Simulation summary

1. Sr<sub>2</sub>ZrTiO<sub>6</sub> (space group Amm2), space group Cm before optimization: LDA+U structural energy difference relative to the Amm2 form 0.00 meV/atom
2. cubic BaTiO3 (space group Pm-3m): r2SCAN structural energy difference relative to the Amm2 form 5.21 meV/atom